P21/c ZrO$_2$ with 6.25% of the cations replaced by Si, film constrained in plane to the (001) net of the polar phase, biaxially strained by 0%, own lowest-energy orientation, alloy modeled by one Zr$_{30}$Si$_2$O$_{64}$ SQS
functional: r2SCAN+rVV10
Si effective coordination number: 4.0
average bond distance of Si to its bonded neighbors: 1.662 Å
Zr effective coordination number: 6.5
average bond distance of Zr to its bonded neighbors: 2.136 Å
O effective coordination number: 3.1
average bond distance of O to its bonded neighbors: 2.079 Å

monoclinic (P21/c) HfO2 with Si on 6.25% of the cation sites, clamped to the polar phase's (111) plane at 0% biaxial strain, in its own lowest orientation, one quasi-random Hf30Si2O64 cell
functional: r2SCAN+rVV10
remark: the monoclinic phase is strongly distorted
Si effective coordination number: 4.8
average bond distance of Si to its bonded neighbors: 1.746 Å
Hf effective coordination number: 6.1
average bond distance of Hf to its bonded neighbors: 2.108 Å
O effective coordination number: 2.9
average bond distance of O to its bonded neighbors: 2.068 Å

antipolar orthorhombic (Pbca) Hf$_{0.5}$Zr$_{0.5}$O$_2$ doped with 6.25 cat.% Si, film constrained in plane to the (111) net of the polar phase, biaxially strained by -2%, own lowest-energy orientation, alloy modeled by one Hf$_{15}$Zr$_{15}$Si$_2$O$_{64}$ SQS
functional: r2SCAN+rVV10
Si effective coordination number: 5.2
average bond distance of Si to its bonded neighbors: 1.799 Å
Hf effective coordination number: 6.7
average bond distance of Hf to its bonded neighbors: 2.122 Å
Zr effective coordination number: 6.7
average bond distance of Zr to its bonded neighbors: 2.133 Å

antipolar orthorhombic (Pbca) ZrO2 with Si on 12.5% of the cation sites, with the dopants filling adjacent cation planes in turn, normal to the polar phase's c axis, unstrained Zr$_{28}$Si$_4$O$_{64}$ supercell
functional: r2SCAN+rVV10
Si effective coordination number: 4.6
average bond distance of Si to its bonded neighbors: 1.723 Å
Zr effective coordination number: 6.7
average bond distance of Zr to its bonded neighbors: 2.144 Å
O effective coordination number: 2.9
average bond distance of O to its bonded neighbors: 2.044 Å